DFT results

We ran r2SCAN+rVV10 with HSE06 band edges on P42/mnm TaO2(100) on R-3c Al6Ge5(10-11) (remark: this method failed a lab check: a barrier's change between two metals on one substrate) and found that its electron Schottky barrier is 0.68 eV and its hole Schottky barrier is 0.13 eV.

We ran r2SCAN+rVV10 with HSE06 band edges on a film of anti-ThCr2Si2-type La2BiO2(101) on cubic CaF2(110) (remark: this method failed a lab check: a barrier's change between two metals on one substrate) and found that its electron Schottky barrier is 1.73 eV and its hole Schottky barrier is 7.77 eV.

When the Au3In/Ge(110) contact is calculated with r2SCAN with HSE06 band edges (remark: this method failed its lab check), the electron Schottky barrier is 0.66 eV and the hole Schottky barrier is 0.00 eV.

When the Bi(0001)–SnO2-terminated BaSnO3(001) (cubic perovskite structure) interface is calculated with r2SCAN+rVV10 with HSE06 band edges, the electron Schottky barrier is 0.13 eV.

We ran r2SCAN with HSE06 band edges on Cr3Ga on ZnTe(001) (remark: this method failed its lab check) and found that its electron Schottky barrier is 1.28 eV and its hole Schottky barrier is 0.68 eV.

We ran r2SCAN with HSE06 band edges on ScAg4 on AlGaN2(0001) (remark: this method failed its lab check) and found that its electron Schottky barrier is 2.16 eV and its hole Schottky barrier is 2.02 eV.

We ran r2SCAN+rVV10 with HSE06 band edges on a film of tetragonal NbP(001) on orthorhombic AlInN2(010) [wurtzite (10-10)] (remark: this method failed a lab check: a barrier's change between two metals on one substrate) and found that its electron Schottky barrier is 0.52 eV and its hole Schottky barrier is 2.00 eV.

We ran r2SCAN with HSE06 band edges on Pt3In on CdS(000-1) (remark: this method failed its lab check) and found that its electron Schottky barrier is 0.07 eV and its hole Schottky barrier is 2.10 eV.

We ran r2SCAN with HSE06 band edges on Ni4B3 on BP(110) (remark: this method failed its lab check) and found that its electron Schottky barrier is 1.27 eV and its hole Schottky barrier is 0.68 eV.

We ran r2SCAN+rVV10 with HSE06 band edges on P6/mmm CoSn(10-10) on I4/mmm Ba2ZnN2(001) (remark: this method failed a lab check: a barrier's change between two metals on one substrate) and found that its electron Schottky barrier is 0.63 eV and its hole Schottky barrier is 0.55 eV.

We ran r2SCAN+rVV10 with HSE06 band edges on the Al(001)–BeO(10−10) (wurtzite structure) interface and found that its electron Schottky barrier is 4.25 eV.

We ran r2SCAN with HSE06 band edges on the CrPt3/4H-SiC(0001) contact (remark: this method failed its lab check) and found that its electron Schottky barrier is 2.02 eV and its hole Schottky barrier is 1.12 eV.

We ran HSE06 hybrid DFT on CoSi2(001)/Si(001) interface with 1/2 ML of Co and S substituted for Si (1.69×10¹⁴ per cm²) (remark: another sort of site lies lower; a lone dopant may differ; an idealized interface; the same calculation in r2SCAN failed its lab check) and found that its electron SBH is 0.76 eV and its Schottky barrier height to p-type material, φBp is 0.40 eV.

We ran r2SCAN+rVV10 with HSE06 band edges on a film of tetragonal NbPd3(001) on cubic AlAs(110) (remark: this method failed a lab check: a barrier's change between two metals on one substrate) and found that its electron Schottky barrier is 0.51 eV and its hole Schottky barrier is 1.47 eV.

When the ScB2/CdZnTe2(001) contact is calculated with r2SCAN with HSE06 band edges (remark: this method failed its lab check), the electron Schottky barrier is 0.84 eV and the hole Schottky barrier is 0.63 eV.

When monolayer GeS on Ni(100) is calculated with r2SCAN+rVV10 with HSE06 band edges (remark: the sheet didn't stay whole; this method failed a lab check: a barrier's change between two contacts, against spectra), the electron Schottky barrier is 1.219 eV and the hole Schottky barrier is 1.18 eV.